- PtSn2 in P21/c: DFT-HSE06 (remark: doubtful: it includes the strain energy of another functional's geometry) formation enthalpy -0.5 eV atom⁻¹
- tetragonal CuNiO₂ in I4₁22, #98: RPA@r2SCAN formation enthalpy -0.8 eV atom⁻¹
- trigonal TiNi₃Zn₂ in P3̄m1, #164: MACE-MPA-0 (machine-learned potential) formation enthalpy -0.3 eV atom⁻¹
- Sn4SbP2 in R-3m: r2SCAN+SOC (remark: doubtful: it includes the strain energy of another functional's geometry) formation enthalpy 0.0 eV atom⁻¹